formula; symmetry; method; magnitude of the Zr quadrupole coupling constant [MHz]; highest Zr NQR frequency [MHz]; EFG tensor eigenvalue Vzz for B [×10²¹ V/m²]; EFG asymmetry (B); magnitude of the B quadrupole coupling constant [MHz]; highest B NQR frequency [MHz]
HfZr2B6; P6/mmm; DFT-r2SCAN; 18.1; 5.42; -0.09; 0.91; 0.089; 0.050